Calculated properties

We ran r2SCAN on GdOSe (I4/mmm) and found that its cell volume per atom is 19.9 Å^3/atom. We ran r2SCAN on Ca₃Sb₂ (Pnma) and found that its cell volume per atom is 32.5 Å^3/atom.